First-principles data

formula, case, theory, remark, initial-state Hf 4f binding-energy shift caused by the defect (one atom 1.9 Å from the defect's centre) [eV], initial-state Hf 4f binding-energy shift caused by the defect (one atom 2.1 Å from the defect's centre) [eV], initial-state O 1s binding-energy shift caused by the defect (one atom 2.1 Å from the defect's centre) [eV], initial-state O 1s binding-energy shift caused by the defect (one atom 2.2 Å from the defect's centre) [eV], initial-state O 1s binding-energy shift caused by the defect (one atom 2.3 Å from the defect's centre) [eV], initial-state Hf 4f binding-energy shift caused by the defect (one atom 2.4 Å from the defect's centre) [eV]
amorphous HfO2 on amorphous SiO2, "interstitial H (charge -1; 2.9 Å into the amorphous HfO2 from the interface; nearest its centre are H at 0.0 Å, Hf at 1.9 Å and Hf at 2.1 Å) in a stack", PBEsol on HSE06 geometries, atoms' shifts narrowly missed their lab check; one small model of the interface; includes a wider rearrangement of the stack, -0.32, -0.21, -0.41, -0.29, -0.54, -0.04